Task: estimate the rev-vdW-DF2 result for outward diffusion of F at the Si/Ti-terminated C54-TiSi2(131) surface (axes a < b < c, 1.4 F atoms/nm², from its most stable site 2.15 to 4.3 Å deep to that up to 2.15 Å deep) (remark: not checked against measurements; metastable, as a structure with a displaced host atom lies lower; only for the fall into a nearer minimum, so the whole way out may be far slower; the saddle leads to a state with a displaced host atom).
Answer: prefactor of the rate constant at 300 °C 4.8e+12 s⁻¹